DFT results

With GGA-PBEsol, we obtain for ordered BaSe2.5S0.5 (C2) a theoretical energy gap of 0.32 eV.
Calculations on intermetallic TaNi6In (P-6m2) with GGA-PBEsol yield a bulk elastic modulus of 214 GPa.
Calculations on LaNiO4 (P-1) with GGA-PBEsol yield a net magnetization of 0.16 μB per atom.
With r2SCAN+SOC, we obtain for magnesium silver antimonide (F-43m) a formation energy per atom of -0.27 eV/atom.
Calculations on SrNiSiGe2 (Fmm2) with LDA (remark: doubtful: it includes the strain energy of another functional's geometry) yield an excess enthalpy over a mechanical mixture of I4mm SrNiSi3 and I4mm SrNiGe3 of 14.59 meV atom⁻¹.
Calculations on Ba3Ga4O9 (barium gallium oxide) (R-3m) with rVV10 (remark: doubtful: it includes the strain energy of another functional's geometry) yield a formation energy per atom of -2.28 eV/atom.
Calculations on SnSi2Ge3 (I-4m2) (uniaxial [001] strain of +1%) with r²SCAN yield a mean transverse normal strain of -0.267 %.
Measurements on HfS2 (P-3m1) find a band gap of 1.9 eV. With r2SCAN+rVV10, we obtain for hafnium disulfide (R-3m) a theoretical energy gap of 1.26 eV.
With mBJ, we obtain for BeCdGe2As4 (I-4) an electron effective mass m* of 0.25 m₀.
Calculations on intermetallic MgWRh2 (P4/mmm) (ε_biax = +4.5% in the (100) plane) with r2SCAN+SOC yield a volume per atom of 15.7 A^3/atom.
Calculations on intermetallic Pd2Tl3 (P-3m1) (ε_biax = -2.4% in the (10-10) plane) with HSE yield a theoretical energy gap of 0.00 eV.
Calculations on Cd3SnTe4 (cadmium tin telluride) (I-42m) with PET-OMat-S (machine-learned potential) yield a volume per atom of 39.0 A^3/atom.